Simulation summary

DFT (PBEsol) run on CdNi6Ta [P4/mmm, No. 123], -3% biaxial strain in the (001) plane finished: reflectance at 589 nm = 62.22 %, refractive index at 589 nm = 2.733, extinction coefficient at 589 nm = 3.873, refractive index at 193 nm = 1.210, extinction coefficient at 193 nm = 1.992
DFT (LDA) run on WScB2 [Amm2, No. 38], on the lattice of TiWB2 (remark: doubtful) finished: mean Fermi velocity = 5.040 10⁵ m/s
r2SCAN+D3(BJ) run on C12H10N2Te2 [P1, No. 1] (remark: doubtful: the cell isn't fully relaxed) finished: hole mass (harmonic mean over directions) = 5.789 m_e
MACE-MPA-0 (machine-learned potential) run on RuTiHf2 [P4/mmm, No. 123] finished: shear modulus (Hill average) = 53.43 GPa, Young's modulus (Hill average) = 142.6 GPa, elastic constant C11 = 232.1 GPa, elastic constant C12 = 84.60 GPa, elastic constant C13 = 106.6 GPa, elastic constant C33 = 228.7 GPa
hybrid DFT (HSE06) run on LiGeBiSe3 [Pm, No. 6] finished: calculated band gap = 0.51 eV
B3LYP run on AlSc2CuO5 [P3m1, No. 156] finished: onset of strong absorption (10 per μm) = 5.055 eV, reflectance at 589 nm = 13.03 %, refractive index at 589 nm = 2.112, extinction coefficient at 589 nm = 0.170, refractive index at 193 nm = 2.370, extinction coefficient at 193 nm = 0.461
r2SCAN+D3(BJ) run on CuAgIrBr6 [R3], +1.2% biaxial strain in the (0001) plane finished: strain normal to the (0001) plane = -1.153 %
BEEF-vdW run on Ti3Ga [Cmcm] (remark: doubtful: it includes the strain energy of another functional's geometry) finished: energy of formation = -0.31 eV per atom
DFT (r2SCAN) run on Sr4Ca2SnGeS8 [C2/m] finished: density = 3.599 g/cm³, mean distance to the nearest neighbour = 2.901 Å, lattice constant a = 14.35 Å, lattice constant b = 8.310 Å, lattice constant c = 8.304 Å, β of the conventional cell = 125.0 °
PBEsol+DMFT run on La2CuO4 [Cmce], +1.5% biaxial strain in the (001) plane finished: largest lasting moment of a d shell in the paramagnet = 0.789 μB, largest instantaneous moment of a d shell = 0.918 μB
hybrid DFT (HSE06) run on Al2PtBa [Cmcm, No. 63] finished: volume = 24.4 Å³ per atom
MS2 run on NbScO4 [C2/c, No. 15] (remark: doubtful: it includes the strain energy of another functional's geometry) finished: energy relative to the P-4m2 structure = -127.1 meV/atom